Within RPBE on rescaled r2SCAN geometries, a free-standing [100] nanowire (d = 1.21 nm) of niobium monophosphide [I41md] (24 atoms/cell, cell formula Nb12P12) is found to have a DOS at EF of 0.471 states/(eV atom).
A free-standing 0.63 nm thick (100) film of W [Im-3m] (4 atomic layers) was studied in PBEsol on rescaled r2SCAN geometries (remark: functionals differ widely on its moments), where its DOS at EF equals 1.28 states/(eV atom).
An unsupported (001) film with a thickness of 1.77 nm, made of niobium monoarsenide [I41md] (thickness: 12 atomic layers, termination: asymmetric (Nb on top), adsorbate: F (ordered, top side only), coverage: 8.3 atoms/nm²) was studied in RPBE on rescaled r2SCAN geometries, where its Fermi-level DOS normalized per conductor atom equals 0.372 states/(eV atom).
A free-standing 0.61 nm thick (100) film of Al3Sc [Pm-3m] (3 atomic layers, both faces Al-terminated, with 6 F atoms/nm² adsorbed in an ordered layer on the top face) was studied in RPBE on rescaled r2SCAN geometries, where its Fermi-level DOS normalized per conductor atom equals 0.498 states/(eV atom).
Within DFT (r2SCAN), a free-standing [111] nanowire (d = 0.75 nm) of columbium [Im-3m] (7 atoms per unit cell) (remark: magnetic here, unlike the bulk, perhaps spuriously) is found to have a DOS at EF of 0.865 states/(eV atom).
An unsupported (110) film with a thickness of 2.9 nm, made of molybdenum [Im-3m] (13-atomic-layer-thick film) was studied in RPBE on rescaled r2SCAN geometries, where its DOS at EF equals 0.687 states/(eV atom).
Oxygen atoms inserted at random interstitial positions in IrAl [Pm-3m] (defect-to-lattice-site ratio 6.1:100) was studied in r2SCAN on PBEsol geometries (remark: a cell changed shape, which a film might not allow; not fully relaxed), where its DOS at EF equals 0.21 states/(eV atom).
Within DFT-PBEsol, non-crystalline ScSi (formed by rapid cooling of the melt) (remark: a learned potential made the glass) is found to have a DOS at EF of 0.66 states/(eV atom) and an energy above the Cmcm crystal of 0.271 eV/atom.
Within RPBE on rescaled r2SCAN geometries, a free-standing [100] nanowire (d = 0.96 nm) of titanium(III) nitride [Fm-3m] (32 atoms/cell, cell formula Ti16N16) (remark: its moments gain little, and may vanish with more k-points) is found to have a DOS at EF of 0.523 states/(eV atom).
H randomly substituted for N in dimolybdenum nitride [I41/amd] (3.1 defects per 100 lattice sites, i.e. 9% of the N sublattice) was studied in DFT-PBEsol (remark: the perfect host distorts too; even the perfect host changes shape in PBEsol, so it may not keep this structure), where its DOS at EF equals 0.56 states/(eV atom).
Within PBEsol + non-self-consistent spin-orbit coupling on rescaled r2SCAN geometries, an unsupported (001) film with a thickness of 1.71 nm, made of tantalum monophosphide [I41md] (thickness: 12 atomic layers, surfaces: nonequivalent, top termination: Ta) (remark: functionals differ widely on its moments) is found to have a DOS at EF of 0.480 states/(eV atom).
Within r2SCAN on PBEsol geometries, random vacancies on the Al sublattice of Al3Hf [I4/mmm] (D0₂₂ structure, 6.2 defects per 100 lattice sites, i.e. 8% of the Al sublattice) is found to have a DOS at EF of 0.42 states/(eV atom).
A free-standing [110] nanowire (d = 0.46 nm) of platinum [Fm-3m] (3 atoms per unit cell) was studied in RPBE on rescaled PBEsol geometries (remark: functionals differ widely on its moments; its moments gain little, and may vanish with more k-points), where its DOS at EF equals 2.02 states/(eV atom).
Ti randomly substituted for Ta in tantalum heminitride [P-3m1] (3.0 defects per 100 lattice sites, i.e. 5% of the Ta sublattice) was studied in DFT-PBEsol, where its DOS at EF equals 0.38 states/(eV atom).
Within LDA on PBEsol geometries, random vacancies on the Ta sublattice of tantalum(III) nitride [Fm-3m] (5.8 defects per 100 lattice sites, i.e. 12% of the Ta sublattice) (remark: the perfect host distorts too) is found to have a DOS at EF of 0.29 states/(eV atom).
Within RPBE on rescaled r2SCAN geometries, an unsupported (100) film with a thickness of 0.72 nm, made of nickel monoaluminide [Pm-3m] (5-atomic-layer slab, Al termination on both surfaces, ordered N overlayer adsorbed on the upper one at a coverage of 6.1 atoms/nm²) is found to have a Fermi-level DOS normalized per conductor atom of 0.706 states/(eV atom).
An unsupported (0001) film with a thickness of 0.4 nm, made of cobalt metal [P63/mmc] (2-atomic-layer-thick film) was studied in DFT-PBEsol, where its DOS at EF equals 0.704 states/(eV atom).
Within LDA on PBEsol geometries, random vacancies on the Pt sublattice of platinum monosilicide [Pnma] (3.0 defects per 100 lattice sites, i.e. 6% of the Pt sublattice) (remark: the perfect host distorts too) is found to have a DOS at EF of 0.23 states/(eV atom).
Within DFT-PBEsol, Al randomly substituted for Mo in Mo3Al [Pm-3n] (12.0 defects per 100 lattice sites, i.e. 16% of the Mo sublattice) is found to have a DOS at EF of 0.55 states/(eV atom).
Within PBEsol + non-self-consistent spin-orbit coupling on rescaled r2SCAN geometries, a free-standing [100] nanowire (d = 0.84 nm) of rhodium monosilicide [P213] (20 atoms/cell, cell formula Rh10Si10) is found to have a DOS at EF of 0.451 states/(eV atom).
A free-standing 2.99 nm thick (0001) film of Ru [P63/mmc] (14 atomic layers, with 7.9 N atoms/nm² adsorbed in an ordered layer on the top face) was studied in DFT (r2SCAN), where its Fermi-level DOS normalized per conductor atom equals 0.878 states/(eV atom).
Random vacancies on the Ni sublattice of Ni2Al3 [P-3m1] (12.0 defects per 100 lattice sites, i.e. 30% of the Ni sublattice) was studied in LDA on PBEsol geometries, where its DOS at EF equals 0.34 states/(eV atom).
Antisite mixing between the sublattices of Ni5Al3 [Cmmm] (long-range order parameter S = 0.76, with 1 fully ordered and 0 fully disordered) was studied in DFT-PBEsol (remark: a cell changed shape, which a film might not allow), where its DOS at EF equals 0.54 states/(eV atom) and its E − E_perfect per atom equals 0.089 eV atom⁻¹.
A free-standing 1.47 nm diameter [110] nanowire of Al [Fm-3m] (30 atoms per repeat) was studied in PBEsol on rescaled r2SCAN geometries, where its DOS at EF equals 0.311 states/(eV atom).